* potassium tantalum niobium oxide K2TaNbO6 in R3m, rhombohedral: HSE06 ΔEf -2.66 eV per atom
* CFe2Ge2HfY in Cm, monoclinic: PBEsol ΔEf -0.62 eV per atom
* Ge3Sn3C4 in R3m: r2SCAN ΔEf 0.94 eV per atom
* chromium gallium nitride Cr2GaN in R3m, rhombohedral, moments aligned ferromagnetically: vdW-DF-C09 (remark: doubtful: it includes the strain energy of another functional's geometry) ΔEf -0.48 eV per atom